DFT results

gaseous SiCl3(dmp)⁺, doublet, cation of: trichloro(3-dimethylaminopropyl)silane
functional: ωB97X-D3(BJ)
bond angle ∠(C–Si–N): 64 degrees
smallest chlorine–silicon–chlorine angle: 107 degrees
widest Cl–Si–Cl angle: 111 degrees
minimum bond angle θ(Cl–Si–N): 61 degrees
maximum bond angle θ(Cl-Si-N): 162 degrees